DFT results

ZrCuSiAs in P4/nmm, (102) surface, ending in CuSi over Zr by r2SCAN meta-GGA → work function 4.2 eV
Sr2DyCu2GaO7 in Ima2, (310) surface, ending in Cu over Ga by r2SCAN meta-GGA → work function 4.1 eV
RhIr3 in I4/mmm, (101)-oriented surface, terminated by Ir over Ir and Ir by r2SCAN meta-GGA → work function 5.0 eV
BaSrAg2 in Amm2, (011) surface, ending in half a plane of Sr over Ag by r2SCAN meta-GGA → work function 2.8 eV
L21 Cu2ZrIn, (100)-oriented surface, terminated by ZrIn over 2 Cu by r2SCAN meta-GGA → work function 4.0 eV
ordered Mg0.5Zn0.5HfRh2 in R-3m, (10-11)-oriented surface, terminated by Mg over Rh by r2SCAN meta-GGA → work function 3.6 eV
NiRhP in P4/nmm, (001) surface, ending in Rh over P by r2SCAN meta-GGA → work function 4.5 eV
Mg3Au in P-3c1, (10-11) surface, ending in half a plane of MgAu over Mg by r2SCAN meta-GGA → work function 3.7 eV
Ca3Ga5 in Cmcm, (100)-oriented surface, terminated by Ca3Ga5 over Ca3Ga5 by r2SCAN meta-GGA → work function 3.5 eV
Sr3Ru2O9 in P-1, (110)-oriented surface, terminated by O over Sr2O4, O and 2 O by r2SCAN meta-GGA → work function 4.9 eV
half-Heusler NbCoSb, (111)-oriented surface, terminated by Nb over Co by r2SCAN meta-GGA → work function 4.2 eV
Co2Ga3 in P-3m1, (10-10)-oriented surface, terminated by half a layer of Ga over CoGa by r2SCAN meta-GGA → work function 4.3 eV
BaRuGe in P4/nmm, (001)-oriented surface, terminated by Ba over Ge by r2SCAN+rVV10 → work function 2.3 eV
Ba6Ga5O in R-3c, (10-14)-oriented surface, terminated by Ba over Ba and 2 Ga by r2SCAN meta-GGA → work function 2.5 eV
MgRh3 in Imm2, (101)-oriented surface, terminated by MgRh over 2 Rh by r2SCAN meta-GGA → work function 4.1 eV
Ag6CrSiO8 in I41/amd, (101)-oriented surface, terminated by O over 2 Ag and 2 O by r2SCAN meta-GGA → work function 5.1 eV
YAuIn in P-62m, (10-10) surface, ending in In over Au by r2SCAN meta-GGA → work function 4.4 eV
ordered Zr0.5Ti0.5 in Amm2, (010)-oriented surface, terminated by Zr over Zr and 2 Ti by r2SCAN meta-GGA → work function 3.0 eV
Sc3Ru3As2P in P-62m, (11-21) surface, ending in RuP over Sc by r2SCAN meta-GGA → work function 4.2 eV
D024 TiNi3, (0001)-oriented surface, terminated by TiNi3 over TiNi3 by r2SCAN meta-GGA → work function 4.9 eV
La3Pd4 in R-3, (10-11)-oriented surface, terminated by La over Pd and Pd by r2SCAN meta-GGA → work function 2.8 eV
CoSn2 in I4/mcm, (101)-oriented surface, terminated by Sn over Co by r2SCAN meta-GGA → work function 4.3 eV
MgCo6AsP3 in Amm2, (011) surface, ending in Co over AsP by r2SCAN meta-GGA → work function 4.7 eV
monoclinic Ni4B3, (001)-oriented surface, terminated by Ni over B by r2SCAN meta-GGA → work function 5.0 eV
cubic perovskite BaMoO3, (100)-oriented surface, terminated by MoO2 over BaO by r2SCAN meta-GGA → work function 3.5 eV
Li3Sr3Ni4N4 in Immm, (103) surface, ending in half a plane of Li over LiSr by r2SCAN meta-GGA → work function 2.0 eV
CaCu3Ru4O12 in Im-3, (211) surface, ending in O over CuRu (out of CaCuRu2) and O by r2SCAN meta-GGA → work function 5.0 eV
orthorhombic MnNiGe in Pnma, (001)-oriented surface, terminated by Mn over Ge by r2SCAN meta-GGA → work function 4.4 eV
ZrMoGe in Pnma, (001)-oriented surface, terminated by Zr over Ge by r2SCAN meta-GGA → work function 4.2 eV
Ni9AlB8 in Cmcm, (111)-oriented surface, terminated by Ni2B2 (out of Ni3B2) over Ni by r2SCAN meta-GGA → work function 5.1 eV
Nb3Cr3C in Fd-3m, (110)-oriented surface, terminated by half a layer of Cr over Nb2Cr3C by r2SCAN meta-GGA → work function 4.0 eV
ZrOsGe in P-62m, (11-21)-oriented surface, terminated by OsGe over Zr by r2SCAN meta-GGA → work function 4.5 eV